MACE-MPA-0 (machine-learned potential) predicts that ZnAu<sub>3</sub>Mg<sub>2</sub> (R-3m) has a lowest optical phonon frequency at Γ (imaginary shown as negative) of -47.18 cm⁻¹. PBE0@PBE gives ZnHg<sub>2</sub>Te<sub>3</sub> (C2) (biaxially strained by -1% in the (001) plane) a computed E<sub>g</sub>^dir of 1.922 eV. r2SCAN predicts that Pb<sub>2</sub>STe (Pmm2) (biaxially strained by +3% in the (100) plane) has a volume per atom of 33.2 Å³/atom. r2SCAN gives W4Ag3 (Fmm2) a mean density of states in a window of roughly ±0.2 eV centred on E<sub>F</sub> of 0.554 states/eV per atom. GW (G₀W₀@LDA) gives 2H-WSe<sub>2</sub> (P6<sub>3</sub>/mmc) (at 4 gigapascals) (remark: doubtful) a computed band gap E<sub>g</sub> of 1.09 eV. Experiment gives WSe2 (P63/mmc) at ambient pressure a band gap of 1.2 eV (indirect). PBE+D3(BJ) gives Al<sub>2</sub>B<sub>4</sub>N<sub>3</sub>P<sub>3</sub> (Amm2) a volume per atom of 13.3 Å³/atom. PET-OMat-S (machine-learned potential) predicts that CrLaGe<sub>3</sub> (P6<sub>3</sub>/mmc) (ε_[11-20] = -3%, uniaxial) has an elastic strain energy of 10.14 meV atom⁻¹ and an axial stress under uniaxial loading (tensile positive) of -5.683 GPa. PBE gives Ni<sub>3</sub>Pt<sub>3</sub>FeMn (P-4m2) (biaxially strained by +1.5% in the (001) plane) a volume per atom of 13.4 Å³/atom. r2SCAN predicts that Cd4MnSe5 (R3m) (at 2 GPa) has a magnetic moment per atom of 0.50 Bohr magnetons per atom. vdW-DF-cx predicts that Sn<sub>2</sub>Si<sub>3</sub>Ge<sub>5</sub> (Imm2) has a volume per atom of 24.4 Å³/atom. r2SCAN gives a freestanding sheet of SnTaS<sub>3</sub>Se (biaxial in-plane strain ε = -1%) a work function φ of 5.37 eV. MACE-MPA-0 (machine-learned potential) gives In3GaTe4 (I422) a volume per atom of 32.5 Å³/atom. PET-OMAD-S (machine-learned potential) predicts that TiTaRe2 (Pmmm) (+2% biaxial strain in the (010) plane) has an elastic strain energy of 12.04 meV atom⁻¹ and an average of the two in-plane principal stresses (tension taken as positive) of 6.211 GPa. PBE predicts that rhombohedral GeTe (ε_[0001] = +1.2%, uniaxial) has an elastic strain energy of 0.353 meV atom⁻¹ and an axial stress under uniaxial loading (tensile positive) of 0.095 GPa. rVV10 gives MnCl<sub>2</sub> (P-3m1) (with the lattice vectors of TiCl<sub>2</sub>) a mean distance to the closest neighbouring atom of 2.485 Å and a mean distance d<sub>avg</sub> of the 6 nearest atoms from the Mn site of 2.485 Å. PBE predicts that L12 InLa<sub>3</sub> (Pm-3m) has a mean density of states in a window of roughly ±0.2 eV centred on E<sub>F</sub> of 1.470 states/eV per atom and an average Fermi velocity of 2.831 10⁵ m/s.